According to RPBE ΔSCF on r2SCAN+rVV10 geometries, a Sn atom (in ClSn; bonded to Cl, and to Ta of the surface) of reacted SnCl4 (split into Cl2Sn (on Ta) and 2 × Cl (on Ta)) on bare cubic TaN(100), distorted (coverage 0.65 per nm²) (remark: not checked against measurements; the thin slab distorts; the surface is metastable, as it has a lower form; the slab is probably too thin, so it may be 0.4 eV off; other products may be lower) has a work-function-corrected Sn 3d5/2 binding energy shift vs. Sn with 4 bonded Cl neighbours in SnCl4 vapour (Φ of the adsorbate-free surface added) of -5.93 eV.
At the HSE06 ΔSCF on r2SCAN+rVV10 geometries level, a surface Sn atom (bonded to 5 O, and to O of the adsorbate; 1.5 Å below the adsorbate-free surface's top heavy atom; one of 2 alike) beside reacted hexafluoroacetylacetone (enol) (split into C5HF6O2 (on Sn) and H (on O)) on bare (110)-oriented surface of rutile-structured SnO2 (coverage 0.78 per nm²) (remark: its lab check passed, but had no case like this; other products may be lower) shows a Sn 3d5/2 core-level shift with respect to the substrate line of 0.30 eV.